intermetallic Ag2ZnGa in Imm2 / DFT (r2SCAN) / ΔE_f: -0.01 eV atom⁻¹
lithium nickel scandium fluoride LiNiScF6 in P4_2nm / r2SCAN+U / computed smallest valence-to-conduction band separation at the same k-point: 5.33 eV
K2Pu3O8(SeO3)2 in P-1 / r2SCAN+U / per-atom electron population of the occupied Se(4p) states: 2.1 / occupied Se 4p band center relative to the valence band maximum: -4.85 eV / per-atom electron population of the occupied O(2p) states: 4.5 / occupied O 2p band center relative to the valence band maximum: -2.73 eV
Na2Ni(C5O5)2·6H2O in P-1 / r2SCAN+U+rVV10 / 300 K effective density of valence-band states N_V: 9e+19 cm^-3 / spacing between the uppermost valence band and the next one of like spin: 0.29 eV / depth of the opposite-spin valence-band top below the VBM: 0.04 eV
Ca3Cu2Ag4 in C2/m / DFT (r2SCAN) / V_zz at the Cu nucleus: 3.76 ×10²¹ V/m² / asymmetry parameter of the electric field gradient at Cu: 0.19 / abs(C_Q) for Cu: 20.0 MHz / highest ν_NQR(Cu): 10.1 MHz
La8Sb3As3 in C2 / r2SCAN+rVV10 / modulus of elasticity in shear: 30.8 GPa / modulus of elasticity in tension: 78.9 GPa / Poisson's ratio: 0.28 / theoretical density: 6.71 g/cm³ / hydrostatic bulk modulus: 59.3 GPa / universal anisotropy index A^U: 0.30
ordered Sr0.2Ca0.8Te in I4/mmm / GW (G0W0@r2SCAN) / computed smallest valence-to-conduction band separation at the same k-point: 3.21 eV / quasiparticle residue at the top of the valence band: 0.79 / Z factor at the conduction band edge: 0.80 / computed SOC-corrected band gap: 2.89 eV / computed smallest direct gap including spin–orbit coupling (SOC): 2.93 eV
strontium silver rhodium fluoride SrAg2RhF8 in P2/m / DFT (r2SCAN) / computed band gap in the semiconducting spin channel: 2.47 eV
manganese chromium niobium oxide Mn3Cr3Nb2O16 in P1 / r2SCAN+U shifted to the HSE06 gap / computed onset energy in excess of the band gap E_g: 0.14 eV / photon energy at which the direct absorption coefficient reaches 10 μm⁻¹: 2.18 eV / 589 nm absorption coefficient due to k-conserving transitions: 4.5 per μm / ideal solar conversion efficiency of a 0.5 micron thick PV cell without phonon-assisted absorption: 20.3 %
intermetallic VMn2Fe in F-43m / DFT (r2SCAN) / L* value: 76 / a*: 0.00 / CIELAB yellow-blue coordinate b*: 0.00 / C*: 0.00
lanthanum rhodium boride LaRh2B2 in Fddd / DFT (r2SCAN) / B_0: 171 GPa
thallium magnesium manganese chloride Tl3Mg2MnCl9 in P-3m1 / hybrid DFT (HSE06) / computed bandgap energy: 4.94 eV